tetragonal B2FeNi (space group I-4m2, No. 119) by PBEsol => density of states within about 0.4 eV of the Fermi energy 0.549 states/eV per atom, spin polarisation near the Fermi level -40.42 %, largest local magnetic moment (spin contribution) 0.924 μ_B
tetragonal CGeSi2 (space group P-4m2, No. 115) by PBEsol => bulk modulus 123 GPa
MoSeTe (space group P-6m2), Sb substituting for Te, 1 in 8 by r2SCANh => computed largest energy gap near the Fermi level 0.371 eV, computed energy gap between occupied and unoccupied states 0.000 eV
triclinic BBeLiO3 (space group P-1, No. 2), (010) slab, 11.9 Å film by LAK => ionization potential 6.46 eV